DFT results

CuZnAl4 (space group I422), (100) surface, 6.2 Å film by PBE -> electronic DOS in a window of about ±0.2 eV centered on the Fermi energy 0.265 states/eV per atom
perovskite YTiO$_{3}$(001) slab (space group Pnma, No. 62), 5.2 Å thin film by PBEsol -> electronic DOS in a window of about ±0.2 eV centered on the Fermi energy 0.491 states/eV per atom
AlCu (space group R-3m) by AM05 -> electronic DOS in a window of about ±0.2 eV centered on the Fermi energy 0.321 states/eV per atom, average band velocity magnitude at E$_{F}$ 9.372 10⁵ m/s
CoNi$_{2}$, (0001)-oriented slab, film thickness ~12 Å, {111}-oriented with respect to the parent cubic axes, Cu in place of the outermost Ni by PBEsol -> electronic DOS in a window of about ±0.2 eV centered on the Fermi energy 1.056 states/eV per atom, spin polarisation in the vicinity of the Fermi level -66.84 %, maximum site-projected spin moment 1.591 μ_B
AuInSn, (110)-oriented slab, thickness ≈ 9 Å by PBE (remark: doubtful) -> electronic DOS in a window of about ±0.2 eV centered on the Fermi energy 0.509 states/eV per atom
RhNiAs(100) slab (space group P4/nmm, No. 129), 7.1 Å thin film by PBEsol -> electronic DOS in a window of about ±0.2 eV centered on the Fermi energy 0.617 states/eV per atom
TiVSi4 (space group Amm2), (010) surface, 5.2 Å film by optB88-vdW -> electronic DOS in a window of about ±0.2 eV centered on the Fermi energy 0.747 states/eV per atom
TaWN$_{2}$ (space group Pmc2$_{1}$, No. 26) by PW91 -> electronic DOS in a window of about ±0.2 eV centered on the Fermi energy 0.411 states/eV per atom
NbWMo(11-20) slab (space group P3m1, No. 156), 11.2 Å thin film by PBE -> electronic DOS in a window of about ±0.2 eV centered on the Fermi energy 0.708 states/eV per atom
In, (001) film, about 7 Å thick, with Ni for the outermost In by PBEsol -> electronic DOS in a window of about ±0.2 eV centered on the Fermi energy 1.059 states/eV per atom, spin polarisation in the vicinity of the Fermi level -15.95 %, maximum site-projected spin moment 0.207 μ_B
WMo(010) slab (space group Cmmm, No. 65), 9.0 Å thin film by PBEsol (remark: doubtful) -> electronic DOS in a window of about ±0.2 eV centered on the Fermi energy 0.883 states/eV per atom
CaZn$_{2}$Si$_{2}$(100) slab (space group Imm2, No. 44), 6.1 Å thin film by PBE+D3(BJ) -> electronic DOS in a window of about ±0.2 eV centered on the Fermi energy 0.374 states/eV per atom